First-principles data

1. K3Mn2O8(10-11) (R-3m), top layer a half layer of K, then K and O: DFT (r2SCAN) local moment on the manganese atoms nearest the surface 0.35 Bohr magnetons
2. Mn2Cl3F (C2/m): r2SCAN+U+rVV10 monolayer electron affinity 3.10 eV, overall nucleus-to-nucleus thickness of the 2D sheet 3.76 Å, basal spacing of the crystal 6.24 Å, closest interlayer contact distance 3.51 Å
3. Ba2ScSbO6 (Fm-3m), F on O's site: r2SCAN with HSE06 band edges full width at half maximum of the emission band at 300 K for hole capture at charge -1 0.75 eV
4. BiSiTe3 (P-31m), N on Te's site, in the growth that favours it most: r2SCAN+rVV10 with HSE06 band edges midgap formation energy 3.13 eV